Calculated properties

PBEsol gives Nb2Si3C5 (R3m) (-1% uniaxial strain along [0001]) a mean strain normal to the load axis of 0.228 %.

PBEsol gives Li2Mg4CoAu (R-3m) (+2.4% uniaxial strain along [0001]) a mean strain normal to the load axis of -0.424 %.

PBEsol gives Cu$_2$SeTe (P$\bar{6}$m2) (+1.6% axial strain in the [0001] direction) a mean strain normal to the load axis of -0.584 %.

r²SCAN predicts that Al$_2$MgCGe (P3m1) (+2.4% axial strain in the [0001] direction) has a mean strain normal to the load axis of -0.496 %.

PBE+D3(BJ) gives ReMo$_2$HfS$_8$ (P3m1) (-3% axial strain in the [0001] direction) a mean strain normal to the load axis of 0.161 %.

PBEsol predicts that InGaPSb (R3m) (-1.6% axial strain in the [0001] direction) has a mean strain normal to the load axis of 0.339 %.

PBEsol gives Pt$_2$SrBaAs$_2$ (P$\bar{3}$m1) (-1% axial strain in the [11$\bar{2}$0] direction) a mean strain normal to the load axis of 0.366 %.

PBE predicts that NbTaC$_2$ (P$\bar{6}$) (+1.5% axial strain in the [0001] direction) has a mean strain normal to the load axis of -0.571 %.